{"compound": "alpha-aluminium oxide", "space_group": "R-3c", "system": "S_O, spin magnetic moments of 1 and 0 μB in charge states +5 and +4, respectively", "method": "DD-r2SCAN", "remark": "it has rearranged away from the named sites; an unsure charge correction; such values missed their lab check", "energy released on relaxing charge state +5 from the equilibrium geometry of charge state +4 to its own [eV]": 1.64, "Huang-Rhys parameter for charge state +5, from the relaxed geometry of charge state +4": 33, "ħω_eff, charge state q = +5, along the +5/+4 configuration coordinate [meV]": 43, "energy released on relaxing charge state +4 from the equilibrium geometry of charge state +5 to its own [eV]": 1.57, "Huang-Rhys parameter for charge state +4, from the relaxed geometry of charge state +5": 25, "ħω_eff, charge state q = +4, along the +5/+4 configuration coordinate [meV]": 56}
{"compound": "β-Si3N4", "space_group": "P63/m", "system": "Ag on Si's site, net spin 4 μB at charge +1 and 3 μB at charge 0", "method": "HSE06", "remark": "the spin is unsure; such values missed their lab check", "energy released on relaxing charge state +1 from the equilibrium geometry of charge state 0 to its own [eV]": 0.47, "Huang-Rhys parameter for charge state +1, from the relaxed geometry of charge state 0": 10, "ħω_eff, charge state q = +1, along the +1/0 configuration coordinate [meV]": 30, "energy released on relaxing charge state 0 from the equilibrium geometry of charge state +1 to its own [eV]": 0.52, "Huang-Rhys parameter for charge state 0, from the relaxed geometry of charge state +1": 11, "ħω_eff, charge state q = 0, along the +1/0 configuration coordinate [meV]": 33}
{"compound": "4H-carborundum", "system": "Cl_C–V_C complex, hexagonal–hexagonal C site pair, spin magnetic moment per defect of 1 μB at charge 0 and 0 μB at charge -1", "method": "r²SCAN", "remark": "such values missed their lab check", "energy released on relaxing charge state 0 from the equilibrium geometry of charge state -1 to its own [eV]": 0.52, "Huang-Rhys parameter for charge state 0, from the relaxed geometry of charge state -1": 8.4, "ħω_eff, charge state q = 0, along the 0/-1 configuration coordinate [meV]": 56, "energy released on relaxing charge state -1 from the equilibrium geometry of charge state 0 to its own [eV]": 0.37, "Huang-Rhys parameter for charge state -1, from the relaxed geometry of charge state 0": 5.8, "ħω_eff, charge state q = -1, along the 0/-1 configuration coordinate [meV]": 56}
{"compound": "elemental silicon", "system": "Ga_Si–C_i complex, μ_tot(q = +1) = 0 μB, μ_tot(q = 0) = 1 μB, q = 0 in a metastable atomic configuration", "method": "HSE06", "remark": "it has rearranged away from the named sites; from an extrapolated curve; such values missed their lab check", "energy released on relaxing charge state 0 from the equilibrium geometry of charge state +1 to its own [eV]": 0.35}
{"compound": "monoclinic zirconium oxide", "space_group": "P21/c", "system": "Os_Zr, spin magnetic moments of 3 and 2 μB in charge states +1 and 0, respectively", "method": "DD-r2SCAN", "remark": "such values missed their lab check", "energy released on relaxing charge state +1 from the equilibrium geometry of charge state 0 to its own [eV]": 0.87, "Huang-Rhys parameter for charge state +1, from the relaxed geometry of charge state 0": 15, "ħω_eff, charge state q = +1, along the +1/0 configuration coordinate [meV]": 51, "energy released on relaxing charge state 0 from the equilibrium geometry of charge state +1 to its own [eV]": 0.87, "Huang-Rhys parameter for charge state 0, from the relaxed geometry of charge state +1": 15, "ħω_eff, charge state q = 0, along the +1/0 configuration coordinate [meV]": 51}
{"compound": "monoclinic HfO2", "space_group": "P21/c", "system": "interstitial Ir, net spin 0 μB at charge +3 and 1 μB at charge +2", "method": "HSE06", "remark": "a lower electronic state was found; such values missed their lab check", "energy released on relaxing charge state +3 from the equilibrium geometry of charge state +2 to its own [eV]": 1.88, "Huang-Rhys parameter for charge state +3, from the relaxed geometry of charge state +2": 46, "ħω_eff, charge state q = +3, along the +3/+2 configuration coordinate [meV]": 38, "energy released on relaxing charge state +2 from the equilibrium geometry of charge state +3 to its own [eV]": 2.55, "Huang-Rhys parameter for charge state +2, from the relaxed geometry of charge state +3": 65, "ħω_eff, charge state q = +2, along the +3/+2 configuration coordinate [meV]": 37}
{"compound": "alpha-quartz SiO2", "space_group": "P3221", "system": "Hg on Si's site, net spin 1 μB at charge -1 and 0 μB at charge -2, in a metastable form at charge -1", "method": "DD-r2SCAN", "remark": "such values missed their lab check", "energy released on relaxing charge state -1 from the equilibrium geometry of charge state -2 to its own [eV]": 1.42, "Huang-Rhys parameter for charge state -1, from the relaxed geometry of charge state -2": 78, "ħω_eff, charge state q = -1, along the -1/-2 configuration coordinate [meV]": 14, "energy released on relaxing charge state -2 from the equilibrium geometry of charge state -1 to its own [eV]": 1.66, "Huang-Rhys parameter for charge state -2, from the relaxed geometry of charge state -1": 93, "ħω_eff, charge state q = -2, along the -1/-2 configuration coordinate [meV]": 15}
{"compound": "InGaZnO4", "space_group": "P2/m", "system": "N on O's site next to a vacancy of O, with its cations ordered, on the O site with 2 Ga + 2 Zn neighbours at a mean 2.03 Å and the O site with 3 In + 1 Zn neighbours at a mean 2.12 Å, net spin 0 μB at charge +3 and 1 μB at charge +2", "method": "HSE06", "remark": "one charge is never the lowest (negative U); a lower electronic state was found; the pair isn't bound at some charges; an unsure charge correction; such values missed their lab check", "energy released on relaxing charge state +3 from the equilibrium geometry of charge state +2 to its own [eV]": 2.06}
{"compound": "gallium mononitride", "system": "Ga_N, μ_tot(q = +3) = 1 μB, μ_tot(q = +2) = 2 μB, q = +2 in a metastable atomic configuration", "method": "DD-r2SCAN", "remark": "one charge is never the lowest (negative U); such values missed their lab check", "energy released on relaxing charge state +3 from the equilibrium geometry of charge state +2 to its own [eV]": 0.85, "energy released on relaxing charge state +2 from the equilibrium geometry of charge state +3 to its own [eV]": 1.49}
{"compound": "zinc-blende InP", "space_group": "F-43m", "system": "Li on In's site, net spin 0 μB at charge 0 and 1 μB at charge -1", "method": "DD-r2SCAN", "remark": "one charge would lose its carrier to a band; from an extrapolated curve; such values missed their lab check", "energy released on relaxing charge state 0 from the equilibrium geometry of charge state -1 to its own [eV]": 1.10, "energy released on relaxing charge state -1 from the equilibrium geometry of charge state 0 to its own [eV]": 2.14}
{"compound": "germanium", "system": "C_Ge–H_i complex, μ_tot(q = 0) = 1 μB, μ_tot(q = -1) = 0 μB, q = -1 in a metastable atomic configuration", "method": "HISS", "remark": "such values missed their lab check", "energy released on relaxing charge state 0 from the equilibrium geometry of charge state -1 to its own [eV]": 0.29, "Huang-Rhys parameter for charge state 0, from the relaxed geometry of charge state -1": 21, "ħω_eff, charge state q = 0, along the 0/-1 configuration coordinate [meV]": 14, "energy released on relaxing charge state -1 from the equilibrium geometry of charge state 0 to its own [eV]": 0.24, "Huang-Rhys parameter for charge state -1, from the relaxed geometry of charge state 0": 16, "ħω_eff, charge state q = -1, along the 0/-1 configuration coordinate [meV]": 15}
{"compound": "wurtzite AlN", "space_group": "P63mc", "system": "C on N's site, net spin 1 μB at charge +4 and 0 μB at charge +3", "method": "DD-r2SCAN", "remark": "it has rearranged away from the named sites; one charge is never the lowest (negative U); a lower electronic state was found; an unsure charge correction; such values missed their lab check", "energy released on relaxing charge state +4 from the equilibrium geometry of charge state +3 to its own [eV]": 1.39, "Huang-Rhys parameter for charge state +4, from the relaxed geometry of charge state +3": 28, "ħω_eff, charge state q = +4, along the +4/+3 configuration coordinate [meV]": 45, "energy released on relaxing charge state +3 from the equilibrium geometry of charge state +4 to its own [eV]": 1.30, "Huang-Rhys parameter for charge state +3, from the relaxed geometry of charge state +4": 31, "ħω_eff, charge state q = +3, along the +4/+3 configuration coordinate [meV]": 37}
{"compound": "ordered Hf0.5Zr0.5O2", "space_group": "Pc", "system": "W_Hf, spin magnetic moments of 2 and 1 μB in charge states -2 and -3, respectively", "method": "HISS", "remark": "one charge is never the lowest (negative U); such values missed their lab check", "energy released on relaxing charge state -2 from the equilibrium geometry of charge state -3 to its own [eV]": 1.44, "Huang-Rhys parameter for charge state -2, from the relaxed geometry of charge state -3": 61, "ħω_eff, charge state q = -2, along the -2/-3 configuration coordinate [meV]": 20, "ħω_eff, charge state q = -3, along the -2/-3 configuration coordinate [meV]": 18}
{"compound": "β-gallia", "system": "N_i, μ_tot(q = 0) = 1 μB, μ_tot(q = -1) = 0 μB, q = 0 in a metastable atomic configuration", "method": "HSE06", "remark": "such values missed their lab check", "energy released on relaxing charge state 0 from the equilibrium geometry of charge state -1 to its own [eV]": 1.41, "Huang-Rhys parameter for charge state 0, from the relaxed geometry of charge state -1": 35, "ħω_eff, charge state q = 0, along the 0/-1 configuration coordinate [meV]": 35, "energy released on relaxing charge state -1 from the equilibrium geometry of charge state 0 to its own [eV]": 1.67, "Huang-Rhys parameter for charge state -1, from the relaxed geometry of charge state 0": 35, "ħω_eff, charge state q = -1, along the 0/-1 configuration coordinate [meV]": 43}
{"compound": "HfSiO4", "space_group": "I41/amd", "system": "vacancy of Si, net spin 1 μB at charge -3 and 0 μB at charge -4, in a metastable form at charge -3", "method": "r²SCAN", "remark": "one charge is never the lowest (negative U); an unsure charge correction; such values missed their lab check", "energy released on relaxing charge state -3 from the equilibrium geometry of charge state -4 to its own [eV]": 0.68, "Huang-Rhys parameter for charge state -3, from the relaxed geometry of charge state -4": 17, "ħω_eff, charge state q = -3, along the -3/-4 configuration coordinate [meV]": 27, "energy released on relaxing charge state -4 from the equilibrium geometry of charge state -3 to its own [eV]": 0.73, "Huang-Rhys parameter for charge state -4, from the relaxed geometry of charge state -3": 18, "ħω_eff, charge state q = -4, along the -3/-4 configuration coordinate [meV]": 28}